* BaMnO3 (No. 160), point defect V(O)^{0} (site 1 of 3), cell size N_atoms = 30: DFT-r2SCAN mean outward shift of the defect site's first shell of neighbours 0.108 Å, largest shift of a host atom 0.211 Å